Task: estimate the HSE06 result for bismuth tribromide (BiBr3) [R-3].
Answer: calculated band gap 3.52 eV

Q: What does r2SCAN give for La5Al [P-62m]?
A: The calculated band gap is 0.00 eV.